According to optB88-vdW//rev-vdW-DF2, Al(CH₃)₃ on Cl-precovered Mo(110) (8.0 Cl/nm²) (supercell area of 1.12 nm²) (remark: the same calculation in rev-vdW-DF2 missed its lab check on clean surfaces) has an E_ads (negative if bound) of -0.65 eV.
At the rev-vdW-DF2//r²SCAN+rVV10 level, F₂ on fluorinated anatase TiO₂(101) (5.2 terminal and 5.2 bridging F per nm²) (coverage 0.86 × 10¹⁴ cm⁻², molecular state) (remark: not checked against measurements; at best metastable, as a reacted form is lower in r2SCAN+rVV10) shows an adsorption energy E_ads (negative = exothermic) of -0.08 eV.
At the optB88-vdW//rev-vdW-DF2 level, Rh(acac)3 adsorbed on Rh(211) precovered with 5.6 Al per nm² (1.78 nm² cell, acac: acetylacetonate) (remark: the same calculation in rev-vdW-DF2 missed its lab check on clean surfaces) shows an E_ads (negative if bound) of -3.06 eV and an adsorption energy penalty vs. the clean surface (positive = weaker binding) of -0.08 eV.
At the RPBE//rev-vdW-DF2 level, Al(CH3CH(CH2)CH3)2Cl adsorbed on Al-terminated D023-ZrAl3(110) (remark: the same calculation in rev-vdW-DF2 missed its lab check; some starts fell apart, so it may be short-lived) shows an E_ads (negative if bound) of -0.16 eV and a ΔEf [Al(s), CH₄(g), HCl(g), H₂(g) reference] of 5.09 eV.
According to rev-vdW-DF2, Si2H6 adsorbed on Ni-terminated δ-Ni2Si(100) (axes b < a < c) precovered with 5.7 CO per nm² (1.05 nm² cell) (remark: this method missed its lab check on clean surfaces; an adsorbate has partly split; it may split as it lands) has an E_ads (negative if bound) of -1.51 eV and an adsorption energy penalty vs. the clean surface (positive = weaker binding) of 1.49 eV.
According to rev-vdW-DF2, Mo(C₆H₆)₂ on the Si-terminated (112) surface of tetragonal MoSi₂ bearing 4.8 CH₃ species per nm² (supercell area of 1.65 nm²) (remark: this method missed its lab check on clean surfaces) has an E_ads (negative if bound) of -0.57 eV and an adsorption energy penalty vs. the clean surface (positive = weaker binding) of 0.47 eV.
At the RPBE//rev-vdW-DF2 level, Ru(EtCp)(dmpd) adsorbed on Ru(10-15) precovered with 5.9 CO per nm² (1.69 nm² cell, dmpd: 2,4-dimethylpentadienyl) (remark: the same calculation in rev-vdW-DF2 missed its lab check on clean surfaces) shows an E_ads (negative if bound) of 0.82 eV and an adsorption energy penalty vs. the clean surface (positive = weaker binding) of 2.36 eV.
According to RPBE-D3//r²SCAN+rVV10, EtSH adsorbed on GaAs(100)-(2×2), ending in As dimers with one H each (coverage 0.78 × 10¹⁴ cm⁻², molecular state) (remark: not checked against measurements) has an adsorption energy E_ads (negative = exothermic) of -0.42 eV.
At the r²SCAN+rVV10 level, Ru(EtCp)2 adsorbed on bare β-Ga2O3(010) (coverage 0.73 per nm², intact) (remark: not checked against measurements; the surface is metastable, as it has a lower form) shows an adsorption energy E_ads (negative = exothermic) of -1.67 eV.
At the rev-vdW-DF2//r²SCAN+rVV10 level, Sn(NMe2)4 adsorbed on a free monolayer of WSe2 (coverage 0.66 × 10¹⁴ cm⁻², molecular state) (remark: not checked against measurements) shows an adsorption energy E_ads (negative = exothermic) of -0.65 eV.
At the RPBE-D3//r²SCAN+rVV10 level, ZrCl4 adsorbed on fluorinated rutile GeO2(110), with 5.6 terminal F and 5.6 bridging F per nm² (coverage 0.93 per nm², intact) (remark: not checked against measurements; depends on the slab's thickness) shows an adsorption energy E_ads (negative = exothermic) of -0.36 eV.
At the rev-vdW-DF2 level, adsorbed MoO₂Br₂ on Si-terminated Mo₃Si(110) carrying 16.3 pre-adsorbed O per nm² (supercell area of 1.35 nm²) (remark: this method missed its lab check on clean surfaces; the surface itself rearranges; the layer rearranges into a lower form than its reference; it may split as it lands; the layer has a lower arrangement that the search missed; the search may have missed a lower arrangement of the layer; may include a further rebuilding of the surface) shows an E_ads (negative if bound) of -2.62 eV.
According to RPBE//rev-vdW-DF2, Al(N(CH3)2)2(iPr-amd) adsorbed on Al/Cu-terminated η2-CuAl(001) (axes b < c < a) (iPr-amd: N,N'-diisopropylacetamidinate) (remark: the same calculation in rev-vdW-DF2 missed its lab check) has an E_ads (negative if bound) of -0.36 eV and a ΔEf [Al(s), CH₄(g), NH₃(g), H₂(g) reference] of 11.36 eV.
At the r²SCAN+rVV10//rev-vdW-DF2 level, atomic Cl adsorbed on Ni/Si-terminated NiSi(111) precovered with 8.6 CO per nm² (1.16 nm² cell) (remark: the same calculation in rev-vdW-DF2 missed its lab check on clean surfaces; the surface itself rearranges; the layer rearranges into a higher form than its reference, and a lower one may exist) shows an E_ads (negative if bound) of -3.42 eV and an adsorption energy penalty vs. the clean surface (positive = weaker binding) of 0.55 eV.
According to rev-vdW-DF2, CH3C(CH2)CH3 adsorbed on Al/Ru-terminated RuAl(110) (remark: this method missed its lab check) has an E_ads (negative if bound) of -1.28 eV and a formation energy relative to CH₄(g) and H₂(g) of 2.01 eV.
At the rev-vdW-DF2 level, SiH₃N(CH₃)₂ adsorbed on (100)-oriented CoSi with Co/Si termination after predeposition of 13.7 Si atoms/nm² (supercell area of 1.17 nm²) (remark: this method missed its lab check on clean surfaces) shows an E_ads (negative if bound) of -0.97 eV.